Simulation summary

formula, symmetry, system, method, result
alpha-strontium metasilicate, -, -1% biaxial strain in the (010) plane, PBE0, calculated minimum vertical band gap 7.245 eV
In2Al4As5Sb, P3m1, -0.5% biaxial strain in the (0001) plane, HSE06, calculated minimum vertical band gap 1.157 eV; hole conductivity effective mass (directional harmonic mean) 0.264 mₑ; elastic strain energy 0.607 meV/atom; mean in-plane stress (negative in compression) -0.743 GPa